Crystal & System & Method & Remark & Result \\
\hline
hydroxyl-covered hexagonal La$_{2}$O$_{3}$(0001) bearing 10.0 OH groups per square nanometer & surface O atom (bonded to H and 2 La; accepting an H bond from O; level with the surface's top heavy atom) & HSE06 ΔSCF on r2SCAN+rVV10 geometries & its lab check passed, but had no case like this; one of several forms of this termination; the surface is metastable, as it has a lower form; a little less sure, as it converged slowly & core-level O 1s binding energy (from the vacuum level, calibrated to one measured line) 534.12 eV \\
[Pt(NH$_{3}$)$_{2}$(OH)(H$_{2}$O)]+ (solvent: water) & square planar, spin multiplicity 1 & B3LYP-D4/C-PCM with 12 explicit outer waters & - & mean bond length from Pt to ammonia 2.043 Å; mean bond length from Pt to hydroxide 2.053 Å; mean bond length from Pt to water 2.092 Å; number of hydrogen bonds donated to the outer waters 8; number of hydrogen bonds accepted from the outer waters 3 \\
cod adsorbed on Pt(111) & cod: 1,5-cyclooctadiene & detailed balance with unit sticking on rev-vdW-DF2 & this method missed its lab check on binding energies & log10 of the desorption rate constant in s⁻¹ (200 °C) -3.9; log10 of the desorption rate constant in s⁻¹ (300 °C) 0.2; log10 of the desorption rate constant in s⁻¹ (400 °C) 3.0 \\
MoCl$_{5}$/H/Si$_{0.5}$Ge$_{0.5}$(100)-(2×1) with 1 ML H, i.e. one H per surface dimer atom & coverage 0.82 × 10¹⁴ cm⁻², molecular state & r2SCAN+rVV10 & one random arrangement of the alloy; a bond of the surface opens & deformation energy of the surface 1.71 eV; deformation energy of the adsorbate 0.87 eV; interaction energy of the deformed adsorbate and surface -3.42 eV; nonlocal dispersion term of the adsorption energy -0.52 eV; zero-point energy change on adsorption 0.02 eV; highest harmonic wavenumber of the adsorbate 422 cm-1 \\
cyclo[CH(SiH3)CHCHCHCH] adsorbed on Ni-terminated δ-Ni2Si(100) (axes b < a < c) & - & detailed balance with unit sticking on optB88-vdW//rev-vdW-DF2 & the same calculation in rev-vdW-DF2 missed its lab check on binding energies & log10 of the desorption rate constant in s⁻¹ (200 °C) -10.8; log10 of the desorption rate constant in s⁻¹ (300 °C) -5.5; log10 of the desorption rate constant in s⁻¹ (400 °C) -1.8 \\
gaseous BH(PH3)⁻ & doublet, anion of: hydrido(phosphine)boron & ωB97X-D3(BJ) & - & Hirshfeld charge on the B atom -0.62 e; Hirshfeld charge on the lone H on the central B -0.14 e; Hirshfeld charge on the phosphine ligand -0.24 e; Hirshfeld spin population on the B atom 0.57; Hirshfeld spin population on the lone H on the central B 0.04; Hirshfeld spin population on the phosphine ligand 0.38 \\
the reaction Ru(dmbd)* → Ru(CH3C(CH)C(CH2)CH3)* + H* on Ru(0001) & dmbd: 2,3-dimethylbutadiene & rev-vdW-DF2 & this method missed its lab check & activation barrier from the adsorbed reactant 0.38 eV \\
N_O in amorphous In-Ga-Zn-O (In:Ga:Zn = 5:1:6) & O site, first coordination shell in the undefected structure: 2 Zn (1.90, 1.93 Å) + 1 In (2.09 Å) & HSE & a learned potential made the glass; not checked against measurements, and a related check on crystals missed; one site in one model & transition level above valence band (+1/-1) 1.57 eV \\